Computed values

R-3 ZnPdF6(01-12) on R-3 ZnSnF6(01-12); r2SCAN+rVV10 with HSE06 band edges; valence band offset E_v(ZnPdF6) − E_v(ZnSnF6): 0.968 eV; conduction band offset E_c(ZnPdF6) − E_c(ZnSnF6): -1.46 eV
P42/mnm SnO2(100) on P21/c LaTaO4(100); r2SCAN+rVV10 with HSE06 band edges; valence band offset E_v(SnO2) − E_v(LaTaO4): -0.227 eV; conduction band offset E_c(SnO2) − E_c(LaTaO4): -2.37 eV
cubic KCl (100)/cubic ZnTe (100) heterointerface; r2SCAN+rVV10 with HSE06 band edges; valence band offset E_v(KCl) − E_v(ZnTe): -3.28 eV; conduction band offset E_c(KCl) − E_c(ZnTe): 1.28 eV
Fm-3m KCl(100) on I4/mcm SrS2(112), fit 2; r2SCAN+rVV10 with HSE06 band edges; valence band offset E_v(KCl) − E_v(SrS2): -3.37 eV; conduction band offset E_c(KCl) − E_c(SrS2): 0.851 eV
cubic La2Sn2O7 (100)/cubic GaP (100) heterointerface; r2SCAN+rVV10 with HSE06 band edges; valence band offset E_v(La2Sn2O7) − E_v(GaP): -2.91 eV; conduction band offset E_c(La2Sn2O7) − E_c(GaP): -0.685 eV
cubic NaBr (100)/tetragonal InPS4 (100) heterointerface; r2SCAN+rVV10 with HSE06 band edges; valence band offset E_v(NaBr) − E_v(InPS4): 0.467 eV; conduction band offset E_c(NaBr) − E_c(InPS4): 2.34 eV
cubic CdSe (110)/rhombohedral KErTe2 (10-14) heterointerface; r2SCAN+rVV10 with HSE06 band edges (remark: 4f levels left out); valence band offset E_v(CdSe) − E_v(KErTe2): -0.829 eV; conduction band offset E_c(CdSe) − E_c(KErTe2): -1.08 eV
cubic MgS (100)/tetragonal AlInP2 (112) [zincblende (110)] heterointerface, fit 3; r2SCAN+rVV10 with HSE06 band edges; valence band offset E_v(MgS) − E_v(AlInP2): -1.24 eV; conduction band offset E_c(MgS) − E_c(AlInP2): 0.411 eV
cubic PbTe (110)/cubic Ge (110) heterointerface, fit 2; r2SCAN+rVV10 with HSE06 band edges; valence band offset E_v(PbTe) − E_v(Ge): -0.617 eV; conduction band offset E_c(PbTe) − E_c(Ge): -0.903 eV; vs experiment: the interface of Ge with PbTe: valence band offset = 0.35 eV (Ge's edge is the higher, (100) face, amorphous Ge on PbTe(100), staggered gaps, photoemission)
monoclinic AlNbO4 (001)/trigonal CaMg2As2 (0001) heterointerface; r2SCAN+rVV10 with HSE06 band edges; valence band offset E_v(AlNbO4) − E_v(CaMg2As2): -4.52 eV; conduction band offset E_c(AlNbO4) − E_c(CaMg2As2): -1.25 eV
cubic KI (110)/rhombohedral GeTe (11-20) heterointerface; r2SCAN+rVV10 with HSE06 band edges; valence band offset E_v(KI) − E_v(GeTe): -1.82 eV; conduction band offset E_c(KI) − E_c(GeTe): 2.19 eV
hexagonal AlN (11-20)/tetragonal CuBS2 (101) heterointerface; r2SCAN+rVV10 with HSE06 band edges; valence band offset E_v(AlN) − E_v(CuBS2): -1.66 eV; conduction band offset E_c(AlN) − E_c(CuBS2): 1.25 eV
Fm-3m KF(100) on I-42d ZnCN2(110); r2SCAN+rVV10 with HSE06 band edges; valence band offset E_v(KF) − E_v(ZnCN2): -1.24 eV; conduction band offset E_c(KF) − E_c(ZnCN2): 2.23 eV
cubic MgO (100)/tetragonal HgCdTe2 (001) [zincblende (100)] heterointerface; r2SCAN+rVV10 with HSE06 band edges; valence band offset E_v(MgO) − E_v(HgCdTe2): -1.23 eV; conduction band offset E_c(MgO) − E_c(HgCdTe2): 5.03 eV
Pnma SrHfO3(010) on F-43m SiGe(110), fit 2; r2SCAN+rVV10 with HSE06 band edges; valence band offset E_v(SrHfO3) − E_v(SiGe): -3.52 eV; conduction band offset E_c(SrHfO3) − E_c(SiGe): 1.22 eV
orthorhombic Ca2SiO4 (010)/rhombohedral RbLuSe2 (10-14) heterointerface; r2SCAN+rVV10 with HSE06 band edges; valence band offset E_v(Ca2SiO4) − E_v(RbLuSe2): -2.39 eV; conduction band offset E_c(Ca2SiO4) − E_c(RbLuSe2): 0.888 eV
cubic Li2O (111)/4H SiC (0001)A heterointerface, fit 2; r2SCAN+rVV10 with HSE06 band edges; valence band offset E_v(Li2O) − E_v(SiC): -3.31 eV; conduction band offset E_c(Li2O) − E_c(SiC): 0.217 eV
cubic CaO (100)/rhombohedral AgInO2 (01-12) heterointerface; r2SCAN+rVV10 with HSE06 band edges; valence band offset E_v(CaO) − E_v(AgInO2): -0.468 eV; conduction band offset E_c(CaO) − E_c(AgInO2): 3.23 eV
P-3m1 MgCl2(0001) on I-42d AgAlSe2(103); r2SCAN+rVV10 with HSE06 band edges; valence band offset E_v(MgCl2) − E_v(AgAlSe2): -2.46 eV; conduction band offset E_c(MgCl2) − E_c(AgAlSe2): 2.23 eV
cubic MgO (100)/cubic TiCoSb (110) heterointerface, fit 2; r2SCAN+rVV10 with HSE06 band edges; valence band offset E_v(MgO) − E_v(TiCoSb): -3.29 eV; conduction band offset E_c(MgO) − E_c(TiCoSb): 2.01 eV
cubic LiZnP (110)/cubic AlAs (110) heterointerface; r2SCAN+rVV10 with HSE06 band edges; valence band offset E_v(LiZnP) − E_v(AlAs): 0.397 eV; conduction band offset E_c(LiZnP) − E_c(AlAs): 0.269 eV
TiO2 (112) (I41/amd)/tetragonal SrWO4 (001) heterointerface; r2SCAN+rVV10 with HSE06 band edges; valence band offset E_v(TiO2) − E_v(SrWO4): 0.761 eV; conduction band offset E_c(TiO2) − E_c(SrWO4): -1.60 eV
rhombohedral BaTiO3 (11-20)/cubic Mg2Ge (111) heterointerface; r2SCAN+rVV10 with HSE06 band edges; valence band offset E_v(BaTiO3) − E_v(Mg2Ge): -3.58 eV; conduction band offset E_c(BaTiO3) − E_c(Mg2Ge): -0.337 eV
InSe (0001) (P63/mmc)/SnSe (100) (Pnma) heterointerface; r2SCAN+rVV10 with HSE06 band edges; valence band offset E_v(InSe) − E_v(SnSe): -0.944 eV; conduction band offset E_c(InSe) − E_c(SnSe): -0.805 eV
hexagonal PbI2 (0001) [4H polytype]/orthorhombic ZrGeTe4 (010) heterointerface; r2SCAN+rVV10 with HSE06 band edges; valence band offset E_v(PbI2) − E_v(ZrGeTe4): -1.74 eV; conduction band offset E_c(PbI2) − E_c(ZrGeTe4): -0.175 eV
hexagonal CuScO2 (11-20)/tetragonal BaTiO3 (100) heterointerface; r2SCAN+rVV10 with HSE06 band edges; valence band offset E_v(CuScO2) − E_v(BaTiO3): 1.35 eV; conduction band offset E_c(CuScO2) − E_c(BaTiO3): 1.72 eV
Pm-3m KMgF3(110) on Pnma LaGaO3(001), fit 2; r2SCAN+rVV10 with HSE06 band edges; valence band offset E_v(KMgF3) − E_v(LaGaO3): -3.24 eV; conduction band offset E_c(KMgF3) − E_c(LaGaO3): 1.06 eV
cubic ZrO2 (111)/triclinic In4Sn3O12 (01-1) heterointerface; r2SCAN+rVV10 with HSE06 band edges; valence band offset E_v(ZrO2) − E_v(In4Sn3O12): 0.358 eV; conduction band offset E_c(ZrO2) − E_c(In4Sn3O12): 2.57 eV
tetragonal HfGeO4 (112)/tetragonal ZrSiO4 (100) heterointerface; r2SCAN+rVV10 with HSE06 band edges; valence band offset E_v(HfGeO4) − E_v(ZrSiO4): 0.325 eV; conduction band offset E_c(HfGeO4) − E_c(ZrSiO4): 0.0784 eV
orthorhombic CaTiO3 (100)/cubic ZnTe (110) heterointerface; r2SCAN+rVV10 with HSE06 band edges; valence band offset E_v(CaTiO3) − E_v(ZnTe): -2.87 eV; conduction band offset E_c(CaTiO3) − E_c(ZnTe): -0.976 eV
cubic La2Zr2O7 (110)/cubic MgSe2 (110) heterointerface; r2SCAN+rVV10 with HSE06 band edges; valence band offset E_v(La2Zr2O7) − E_v(MgSe2): -1.78 eV; conduction band offset E_c(La2Zr2O7) − E_c(MgSe2): 1.10 eV
cubic KI (100)/tetragonal NaMgAs (001) heterointerface; r2SCAN+rVV10 with HSE06 band edges; valence band offset E_v(KI) − E_v(NaMgAs): -2.51 eV; conduction band offset E_c(KI) − E_c(NaMgAs): 0.440 eV